Compound & Space group & Functional & Remark & Maximum zone-center phonon frequency (no LO-TO splitting) [cm-1] \\
\hline
KIrIn & F-43m & SevenNet-0 (machine-learned potential) & without LO-TO splitting & 169 \\